According to r2SCAN with HSE06 band edges, a native magnesium interstitial in MgO6Ta2 (Pbcn) (under the most favorable growth conditions for the defect) (remark: further charges may be stable) has a defect formation energy with E_F halfway between the VBM and CBM of -0.84 eV.

At the r2SCAN with HSE06 band edges level, a silicon atom occupying a gallium lattice site in Bi25GaO39 (P1) shows an ε(+/-) − E_v of 3.07 eV and an E_c − ε(+/-) of 0.35 eV.

According to DFT (r2SCAN), a neutral oxygen vacancy defect in barium tetragermanate-type BaO9Si4 (P321) (Wyck. 3f, frac. coords [0.53, 0, 0.5], O-rich regime) has a ΔE_f without atomic relaxation of 6.68 eV and a total moment difference (final − initial) of 0.0 μ_B.

According to DFT (r2SCAN), the (101) surface of HfCuSiAs (P4/nmm) (ending in As over CuSi) has an out-of-plane displacement of outer arsenic atoms (positive away from the slab centre) of 0.14 Å.

At the hybrid DFT (HSE06) level, N on O's site next to N on O's site in HfSiO4 (I41/amd) (remark: the host may rearrange around N_O–N_O(+3)) shows a total magnetization for charge state q = +3 of 1 μ_B.

According to r2SCAN with HSE06 band edges, a sulfur vacancy defect in BeCd4S5 (I-4) (growth environment most conducive to this defect, lattice site 2c (0, 0.5, 0.25)) has a defect formation energy with E_F halfway between the VBM and CBM of 1.20 eV.

According to r2SCAN with HSE06 band edges, a tellurium vacancy defect in Ag2BaF2SrTe2 (P4mm) (1a (0, 0, 0.81), allowed μ_i giving the lowest defect ΔH_f) (remark: further charges may be stable) has a defect formation energy with E_F halfway between the VBM and CBM of 1.99 eV.

According to r2SCAN with HSE06 band edges, a native oxygen interstitial in theta-Al2O3 (remark: further charges may be stable) has a number of unpaired electrons (q = 0) of 0.00, a number of unpaired electrons (q = -1) of 1 and a number of unpaired electrons (q = -2) of 0.00.

According to DD-RSH-CAM, a native tin interstitial in LiNbO3-type O3SnZn (R3c) (remark: further charges may be stable) has an ε(4+/3+) − E_v of 4.15 eV, an E_c − ε(4+/3+) of 0.22 eV, an ε(3+/2+) − E_v of 4.25 eV, an E_c − ε(3+/2+) of 0.12 eV, an ε(2+/+) − E_v of 4.32 eV and an E_c − ε(2+/+) of 0.05 eV.

Experimentally, Sn2S3 (Pnma) has an electron affinity of 3.56 eV (single crystal, 300 K, XPS and IPES). At the r2SCAN+rVV10 level, the (001) surface of ottemannite Sn2S3 (Pnma) (ending in S over Sn, from the bulk band edges) shows an E_vac − E_CBM of 4.6 eV.

According to r2SCAN with HSE06 band edges, Cu vacancy in CuMg2GaS4 (I-42m) (in the growth that favours it most) (remark: further charges may be stable) has a defect formation energy with E_F halfway between the VBM and CBM of -0.06 eV.

According to r2SCAN+rVV10, CrMnSe4 (P2/m) has an energy per unit area required to peel a layer from the bulk of 25.2 meV/Å², an E_exfol/atom of 91 meV per atom, a density of states D(E_F) of the free-standing layer of 0.30 per eV per atom, a work function of the layer of 5.86 eV and a single-layer total magnetization of 5.37 μB per formula unit.

At the r2SCAN+rVV10 level, the BaIn2P2 (10-10) surface (P63/mmc) (top layer In (out of InP), then P (out of InP) and Ba) shows an out-of-plane displacement of outer indium atoms (positive away from the slab centre) of -0.76 Å.

At the r2SCAN+rVV10 level, a small electron polaron in BiInS3 (Pnma) (remark: no self-trapped carrier was found) shows an E_ST of 0.00 eV.

According to hybrid DFT (HSE06), a zinc atom occupying a gallium lattice site in Ga2GeMgN4 (I-42m) (remark: further charges may be stable) has an ε(0/-) − E_v of 0.53 eV and an E_c − ε(0/-) of 2.90 eV.

According to DFT (r2SCAN), the CaP4 (1 0 0) surface (P21/c) (top layer half a layer of Ca, then P, from the bulk band edges) has an E_vac − E_CBM of 2.7 eV.

As measured, Zn2SnO4 (Fd-3m) has an electron affinity of 4.33 eV. At the hybrid DFT (HSE06) level, the (001) surface of inverse spinel Zn2SnO4 (Imma) (ending in Sn2O4 over Zn, from the bulk band edges) shows an E_vac − E_CBM of 3.8 eV.

According to r2SCAN+rVV10, the Mg4SSe2Te (1 1 4) surface (P-4m2) (top layer Mg2Se, then TeS, from the bulk band edges) has an E_vac − E_CBM of 3.3 eV.

According to r2SCAN with HSE06 band edges, a molybdenum atom occupying an arsenic lattice site in As3Hf2NaO12 (R-3c) has a number of unpaired electrons (q = +1) of 0.00, a number of unpaired electrons (q = 0) of 1 and a number of unpaired electrons (q = -1) of 2.

At the hybrid DFT (HSE06) level, the BaLa2O5Pd (1 0 0) surface (P4/mbm) (top layer La, then 2 O, from the bulk band edges) shows an IP of 2.6 eV.

At the hybrid DFT (HSE06) level, the (101) surface of LiErO2 (I41/amd) (ending in Li over O, from the bulk band edges) (remark: 4f levels left out) shows an E_vac − E_CBM of 0.7 eV.

According to r2SCAN+rVV10, the SSe2Sr3 (10-10) surface (P-3m1) (top layer Sr (out of SrSe), then Se (out of SrSe) and SrS) has an energy separation of unfilled surface states below the conduction-band bottom of 0.91 eV and a tensile surface stress τ averaged over in-plane directions of -0.5 N/m.

According to r2SCAN with HSE06 band edges, a lithium atom occupying a magnesium lattice site in ordered inverse spinel Mg2O4Ti (4c site (0.25, 0.25, 0.38)) has a number of unpaired electrons (q = +1) of 0.00, a number of unpaired electrons (q = 0) of 1 and a number of unpaired electrons (q = -1) of 0.00.

According to r2SCAN+rVV10, BaMnC (P4/nmm) has a magnetization M of 0.0 μ_B/atom.